First-principles data

[r2SCAN] Zn-site-doped InGaZnO4 (R3m, B/(B + Zn) = 6.25 at.%, N_B = 7.7×10²⁰ cm⁻³), crystal with Ga and Zn in separate layers, periodic array of neutral dopants, at the undoped r2SCAN lattice, a competing form, site symmetry m (remark: not checked against measurements): energy relative to the preferred form with site symmetry m = 0.04 eV, mean bond distance between the boron atom and its first neighbours = 1.722 Å, shortest distance from B to an atom in its first coordination shell = 1.411 Å, largest distance from B to a nearest neighbor = 2.645 Å, B off-center displacement = 0.61 Å
[ωB97M-V/C-PCM//B3LYP-D4] Si-N bond-breaking reaction in wet etching of silicon nitride (modeled as a Si(NHSiH₃)(NH₂)₂-NHSiH₃ cluster) by aqueous OH⁻ with N(CH₃)₄⁺, 3 additional explicit water molecules, 1 M preassociated etchant, associative pathway (remark: this method missed its lab check): free energy of the pre-reaction complex with respect to the isolated reactants at 25 °C = 23.5 kJ/mol, G_rel of the 1st TS (forming Si–O bond, 25 °C, zero at separated reactants) = 48.8 kJ/mol, relative free energy ΔG of the adduct IM1 at 25 °C (separated reactants taken as zero) = 23.7 kJ/mol, G_rel of the 2nd TS (H transfer, 25 °C, reference: reactants at infinite separation) = 66.8 kJ/mol, ΔG(IM2) relative to isolated reactants (adduct, T = 25 °C) = 66.9 kJ/mol, Gibbs energy of the third reaction intermediate (adduct) minus the summed Gibbs energies of the individual reactants at 25 °C = 47.4 kJ/mol
[LDA] HfO₂:Mg (Pca2₁, 3.12% cation-site substitution, 1.56% of O sites vacant for charge balance), +2% biaxially strained (001) film, disorder represented by a single Hf₃₁MgO₆₃ SQS, concerted polarization flip, polar and spacer layers exchanging roles (remark: the same calculation in r2SCAN+rVV10 missed its lab check; real films switch at far lower fields): Ec,int from the path's maximum slope, forward direction = 39.1 MV/cm, ideal coercive field from the steepest point of the switching energy profile, backward = 29.8 MV/cm
[harmonic transition-state theory on rev-vdW-DF2] the reaction CH3* → CH2* + H* on Ru/Si-terminated CsCl-type RuSi(110) precovered with 8.2 CH3 per nm², 0.97 nm² cell (remark: this method missed its lab check on clean surfaces' barriers; the surface itself rearranges; the layer rearranges into a higher form than its reference, and a lower one may exist): 200 °C forward rate constant, log10(k/s⁻¹) = 10.5, 300 °C forward rate constant, log10(k/s⁻¹) = 10.9, 400 °C forward rate constant, log10(k/s⁻¹) = 11.2, base-10 logarithm of the per-site reverse rate constant in s⁻¹ at 300 °C and unit coverages = 9.0
[RPBE] isolated Pb adatom on Ru(0001) (remark: the same calculation in r2SCAN+rVV10 missed its lab check on barriers): lowest hopping diffusion barrier = 0.034 eV
[r²SCAN ΔSCF on r²SCAN+rVV10 geometries] H–Si(110) (one Si–H bond per top-layer atom), F atom (bonded to Si of the surface; one of 3 alike) of reacted ClF3 (split into Cl (on Si) and 3 × F (on Si)), at a coverage of 0.80/nm² (remark: not checked against measurements; other products may be lower): core-level F 1s binding-energy shift relative to F bonded to Cl in gaseous ClF₃, a mean over 3 such atoms = -1.93 eV, initial-state effect on the fluorine 1s binding-energy shift with respect to F bound to Cl in gas-phase ClF₃, an average over 3 such atoms = -1.27 eV, final-state effect on the F 1s BE shift, referenced to F bonded to Cl in the gas-phase ClF₃ molecule (average of 3 such atoms) = -0.66 eV
[r2SCAN] amorphous multicomponent oxide with In, Ga and Zn cations in a mole ratio of 2:1:2, O atom (bonded to 1 In and 2 Zn; 3.87 Å from the defect) at an O vacancy (charge +2; the missing O was bonded to 1 In, 1 Ga and 1 Zn; nearest metals Ga at 1.9 Å, Zn at 2.0 Å, In at 2.6 Å, Ga at 3.3 Å and Ga at 3.3 Å) (remark: such values missed their lab check; a learned potential made the glass; includes a lasting rearrangement of the glass): ¹⁷O quadrupole coupling C_Q (eQV_zz/h) = 5.77 MHz, asymmetry ηQ of the quadrupole coupling tensor = 0.34
[r²SCAN on HSE06 geometries] monoclinic HfO2 (space group P21/c), Sc on Hf's site next to Sn on Hf's site, charge 0, spin 1/2, about C1 symmetry, nucleus: Sn with 7 O at 2.03 to 2.42 Å, part of the defect, 5.83 Å from the atom with the most spin (remark: the isotropic part lacks core polarization): a_iso(¹¹⁹Sn) = 6.99 MHz, anisotropic ¹¹⁹Sn hyperfine coupling constant b (A∥ = a + 2b) = -0.13 MHz
[HSE06] m-O₂Zr, substitutional silicon on the zirconium site adjacent to substitutional magnesium on the zirconium site, charge -1, spin 1/2, about C1 symmetry, nucleus: Zr with 7 O at 2.04 to 2.30 Å, 2.15 Å from the atom with the most spin (remark: this charge is never the stable one; the isotropic part is numerically unsure by about 3 MHz; the isotropic part lacks core polarization): ⁹¹Zr isotropic hyperfine coupling constant = 8.79 MHz
[r²SCAN on HSE06 geometries] beta-Ga2O3 (space group C2/m), Fe on Ga's site next to S on O's site, charge +2, spin 5/2, on the O site with 3 Ga at a mean 1.91 Å and the Ga site with 6 O at a mean 2.00 Å, about C1 symmetry, nucleus: Fe with 5 O at 1.94 to 2.10 Å and 1 S at 2.63 Å, part of the defect and with the most spin: spin-up minus spin-down electron count in the atom's Voronoi cell = 4.125 electrons
[PBEsol] wurtzite Al0.67Sc0.33N with As on 2.08% of the anion sites, stress-free, one quasi-random Al32Sc16N47As cell, lowest unconstrained path found for polarization reversal in 48 formula units (remark: not checked against measurements): switching barrier Eb = 56.4 meV per formula unit
[HSE06 (relaxed in HSE06)] Cl_i defect in amorphous In-Ga-Zn oxide, cation ratio In:Ga:Zn = 1:4:1, averaged over sites (remark: a learned potential made the glass; not checked against measurements; a lower hop is often missed; one hop doesn't show how mobile it is): minimum Ea for a single Cl hop (q = -1) = 1.46 eV
[HSE06 ΔSCF on r²SCAN+rVV10 geometries] OH/NH-terminated β-Si₃N₄(0001) with 6.0 OH nm⁻² and 6.0 NH nm⁻², N atom (in C8H25N4Ti; bonded to 2 C and Ti; one of 3 alike) of reacted Ti(NMe2)4 (turned into C8H25N4Ti (with H from the slab, on O)), at a coverage of 0.67/nm² (remark: its lab check passed, but had no case like this; the surface is metastable, as it has a lower form; other products may be lower): N 1s core-level binding energy (CLBE, from the surface's pre-adsorption vacuum level, aligned to one measured peak) = 402.94 eV, ΔBE(N 1s) vs. the substrate peak = 0.04 eV
[PBE0-D3(BJ)/SMD//B3LYP-D4] aqueous Cd-S scission with H₃PO₄ as the etching species (Cd(OH)(H₂O)₂-SH cluster for CdS), with 3 extra water molecules treated explicitly, 1 mol L⁻¹ etchant, direct pathway involving no adduct (remark: this method missed its lab check; the change with temperature is unreliable; the metal has fewer neighbors than in many solids, so may react far more easily than its film; the metal may hold too few waters; ωB97M-V's barriers on metals are below measured ones): log10 of the Eyring rate constant per bond (s⁻¹) at 80 °C and 1 M etchant = 4.3, log10 of the Eyring rate constant per bond (s⁻¹) at 160 °C and 1 M etchant = 6.2
[BEEF-vdW on rev-vdW-DF2 geometries] bare tetragonal SrTiO3(001), SrO-ended, ordered monolayer of the amine C6H7N (R-NH2 → RNH2*, R = phenyl) (remark: not checked against measurements; a small difference, which magnifies errors; at one density or more, protons moved, so the layer isn't quite the equation's product): grafting energy per additional molecule between grafting densities of 2.20 and 3.30 nm⁻² (negative = favourable) = -0.6 eV, grafting energy per additional molecule between grafting densities of 3.30 and 4.95 nm⁻² (negative = favourable) = -0.3 eV
[HSE06] oxygen interstitial near the heterointerface of an amorphous ZrO₂ film on amorphous Al₂O₃, in a-Al₂O₃, 1.5 Å from interface 1, bonded to 1 Al + 3 Zr for q = +2 and 3 Al + 1 Zr for q = -2 (remark: one site in one model; a metastable level; the defect moves or rebonds away from this site; its depth differs with its charge; this method missed its lab check; includes rebonding): ΔQ (+2/+1) = 17.2 amu^½ Å
[r2SCAN] AlMo₃ (space group Pm3̄n), manganese diffusing by the vacancy mechanism, substituting for Mo, as a complex with a vacant Mo site (remark: not checked against measurements): binding energy of the solute–vacancy pair (positive values mean binding) = 0.39 eV
[HSE06 on r²SCAN geometries] amorphous multicomponent oxide with In, Ga and Zn cations in a mole ratio of 2:1:1, O atom (bonded to 1 In, 2 Ga and 1 Zn; to 1 In, 1 Ga and 1 Zn without the defect; 1.77 Å from the defect) at an O vacancy (charge +2; the missing O was bonded to 1 In and 2 Ga; nearest metals Ga at 1.7 Å, Ga at 2.2 Å, In at 2.3 Å, Zn at 3.1 Å and In at 3.3 Å) (remark: such values missed their lab check; a learned potential made the glass; includes a lasting rearrangement of the glass): ¹⁷O quadrupole coupling C_Q (eQV_zz/h) = 5.63 MHz
[PBEsol on rescaled r²SCAN geometries] Al (space group Fm3̄m), pair of substitutional copper (replacing aluminum) and interstitial nitrogen atoms, 108 atoms in the defect-free supercell (remark: not checked against measurements; may not be converged with the k-mesh): Eb of the most stable configuration found (Eb > 0 for attraction) = 0.012 eV
[DD-r²SCAN] OZn, substitutional gold on the zinc site, spin state with total moment 1 μB for defect charge +2 and 0 μB for defect charge +1 (remark: such values missed their lab check): Eem^vert (e⁻ capture, initial q = +2) = 2.14 eV, vertical optical ionization energy, hole to the valence band, initial charge state +2 = 1.21 eV
[DD-r²SCAN] cuprite Cu₂O, hydrogen interstitial adjacent to substitutional sodium on the copper site, most stable configuration of each charge state (remark: not checked against measurements): defect relaxation volume for q = 0 = 9.0 Å^3
[binary-encounter-Bethe (BEB) theory on Hartree-Fock orbitals with an ωB97M-V threshold] gaseous ZnHBr, name: bromohydridozinc (remark: this method missed its lab check): peak electron-impact TICS = 7.46 Å²
[r2SCAN] amorphous ternary oxide containing indium and gallium in a mole ratio of 1 to 5, O atom (bonded to 1 In and 2 Ga; 2.78 Å from the defect) at interstitial H (charge -1; as H on metal; nearest metals Ga at 1.5 Å, Ga at 2.3 Å, Ga at 2.9 Å, Ga at 3.3 Å and In at 3.4 Å) (remark: not checked against measurements; a learned potential made the glass; usually not the lowest form at this charge; without the cell's charged background, about 0.2 eV higher per unit of positive charge; with the core hole its sign may differ): initial-state O 1s core-level binding energy shift relative to the O average in the defect-free film = -0.51 eV, defect-induced initial-state shift in the O 1s binding energy of the same atom = 0.03 eV
[HSE06 on r²SCAN geometries] amorphous In₂O₃, H atom (neighbours In at 1.82 Å (which has 3 O), In at 2.04 Å (4 O); nearest O at 2.64 and 2.67 Å; H at 2.29 Å) at an O vacancy holding two H (charge 0; as two H on metals; the missing O was bonded to 3 In; nearest metals In at 2.2 Å, In at 2.3 Å, In at 2.4 Å, In at 3.2 Å and In at 3.2 Å) (remark: such values missed their lab check, which had only other elements; a learned potential made the glass): nuclear quadrupole coupling constant C_Q of ²H = 0.068 MHz, asymmetry ηQ of the quadrupole coupling tensor = 0.10
[HSE06 on r²SCAN geometries] amorphous ternary oxide containing gallium and zinc in a mole ratio of 1 to 1, O atom (bonded to 2 Ga and 2 Zn; 2.81 Å from the defect) at interstitial H (charge +1; as a hydroxyl; nearest metals Zn at 2.3 Å, Zn at 2.3 Å, Ga at 2.4 Å, Zn at 2.5 Å and Ga at 3.0 Å) (remark: such values missed their lab check; a learned potential made the glass): ¹⁷O quadrupole coupling C_Q (eQV_zz/h) = 3.99 MHz
[LDA] HfO₂:Gd (Pca2₁, 6.25% cation-site substitution, 1.56% of O sites vacant for charge balance), (001) thin film, in-plane biaxial strain +1%, one Hf₃₀Gd₂O₆₃ quasirandom supercell, homogeneous ferroelectric switching with the path passing through the tetragonal polymorph (remark: the same calculation in r2SCAN+rVV10 missed its lab check; the tetragonal structure is no minimum here, so the path may pass by others; real films switch at far lower fields): Ec,int from the path's maximum slope, forward direction = 13.7 MV/cm, ideal coercive field from the steepest point of the switching energy profile, backward = 12.6 MV/cm
[r²SCAN on r²SCAN+rVV10 geometries] (101) face of alpha-cristobalite SiO₂ carrying 4.9 hydroxyls per square nanometre as single silanols, adsorbed product of the step O-La(C5H5)2* + O3 → O-La(C5H5)(C5H5O3)* (earlier: LaCp3 binds at O-H and loses Cp as CpH), at a coverage of 0.61/nm² (remark: the product may have lower forms): adsorbate-induced VL shift vs. the surface before adsorption = 0.15 eV
[r²SCAN+rVV10 on rescaled r²SCAN geometries] Pd (space group Fm-3m), I trapped at a vacancy, I next to 12 Pd, including the vacancy's formation, I taken from I2 gas (remark: not checked against measurements; run without spin, though r2SCAN would give the crystal moments): solution energy E_sol excluding zero-point energy = 0.31 eV, ΔE_sol (with r2SCAN ZPE correction) = 0.32 eV
[harmonic transition-state theory on RPBE//rev-vdW-DF2] loss of one Cl atom from adsorbed SiClCH₃ to the Si/Ti-terminated Ti₅Si₃(0001) surface, leaving SiCH₃* and Cl* (remark: the program warned about an electronic state; the barrier may be too low, as DFT didn't follow the whole path; the saddle is mainly another motion than the bond's breaking): 200 °C forward rate constant, log10(k/s⁻¹) = 12.6, 300 °C forward rate constant, log10(k/s⁻¹) = 12.8, 400 °C forward rate constant, log10(k/s⁻¹) = 12.9, base-10 logarithm of the per-site reverse rate constant in s⁻¹ at 300 °C and unit coverages = 5.0
[PBEsol on HSE06 geometries] SiO2 on Si(001), Si dangling bond (backed by two Si and one O) (charge +1; 1.7 Å into the Si from the interface; nearest its centre are Si at 0.0 Å, O at 1.6 Å and Si at 2.3 Å) in a stack (remark: atoms' shifts narrowly missed their lab check; one small model of the interface): defect-induced initial-state Si 2p core-level shift for one atom 0.0 Å from the defect center = 1.43 eV, defect-induced initial-state O 1s core-level shift for one atom 1.6 Å from the defect center = 1.02 eV, defect-induced initial-state Si 2p binding-energy shift averaged over 2 atoms 2.3 Å from the defect center = 0.75 eV, defect-induced initial-state Si 2p core-level shift for one atom 3.0 Å from the defect center = 0.53 eV, defect-induced initial-state Si 2p binding-energy shift averaged over 2 atoms 3.3 Å from the defect center = 0.54 eV, defect-induced initial-state Si 2p core-level shift for one atom 3.7 Å from the defect center = 0.39 eV
[r²SCAN+rVV10 on rev-vdW-DF2 geometries] unpassivated (110) face of rutile-structured GeO₂, ordered monolayer of the carboxylic acid C19H38O2 (R-COOH → RCOO* + H*, R = octadecyl, H* on a surface anion), grafting density 2.8 molecules/nm², 1 per simulation cell (remark: not checked against measurements; sensitive to the slab's thickness): SAM formation energy per molecule vs the unfunctionalized surface and gas-phase precursor (negative if exothermic) = -3.82 eV
[PBEsol] single adatom of Co at a step of type A (square microfacet) on Pt(111): nearest-neighbour distance to Pt at the foot of the step = 2.43 Å, qB at the foot of the step = 0.56 e, magnitude of the Hirshfeld-partitioned spin moment at the step foot = 2.23 Bohr magnetons